Computed values

HfO2 in Pca21, Sc on Hf's site next to Zr on Hf's site, charge 0, spin 1/2, about C1 symmetry | r2SCAN on HSE06 geometries (remark: the electron may be partly the host's own) | total hafnium spin population: -0.03 electrons | total oxygen spin population: 1.04 electrons | total scandium spin population: -0.01 electrons | total zirconium spin population: 0.00 electrons